{"formula": "dried amorphous SiO2, with strained, exposed Si and 1.4 free OH per nm²", "case": "N atom (bonded to 3 C, and to Si of the surface) of intact adsorbed NEt3, coverage 0.69 per nm²", "xc": "HSE06 ΔSCF on r2SCAN+rVV10 geometries", "remark": "its lab check passed, but had no case like this; one small patch, and a learned potential made the glass; the surface is metastable, as it has a lower form", "core-level N 1s binding energy (from the vacuum level of the adsorbate-free surface, calibrated to one measured line) [eV]": 406.74}
{"formula": "β-Si3N4(0001) termination carrying 6.0 NH2 + 6.0 NH per nm²", "case": "surface N atom (bonded to 2 H and Si, and to Hf of the adsorbate; donating an H bond to N; 0.1 Å above the adsorbate-free surface's top heavy atom; one of 3 alike) beside the adsorbed product of the step Hf-N-H* + BCl3 → Hf-N-BCl2* + HCl (earlier: HfCl4 binds at N-H and loses Cl as HCl, then NH3 replaces the grafted group's Cl with NH2, releasing HCl (three times)), surface concentration Γ = 0.67 nm⁻²", "xc": "HSE06 ΔSCF on r2SCAN+rVV10 geometries", "remark": "its lab check passed, but had no case like this; the product may have lower forms", "core-level N 1s binding energy (from the vacuum level of the adsorbate-free surface, calibrated to one measured line) [eV]": 402.26, "core-level N 1s binding-energy shift (relative to the substrate's own line) [eV]": 1.82}
{"formula": "AlN(0001) with three NH2 and one NH3 per four outermost Al atoms, one on each", "case": "surface N atom (bonded to 2 H and Al, and to Al of the adsorbate; donating 2 H bonds to N; 0.1 Å above the adsorbate-free surface's top heavy atom) beside intact adsorbed AlMe2(OiPr), surface concentration Γ = 1.00 nm⁻²", "xc": "PBEsol ΔSCF on r2SCAN+rVV10 geometries", "remark": "its lab check passed, but had no case like this; the slab has an unscreened polarization field; the slab's own field lowers the top's lines by roughly 0.55 eV against the substrate's", "core-level N 1s binding energy (from the vacuum level of the adsorbate-free surface, calibrated to one measured line) [eV]": 401.99, "core-level N 1s binding-energy shift (relative to the substrate's own line) [eV]": 1.15}